Computed values

formula	space group	system	method	calculated bandgap [eV]
Zn3Mg3Te5Se	P31m	-	revPBE	1.23
Zr4S4Te3Se	-	2D slab	PBE	0.00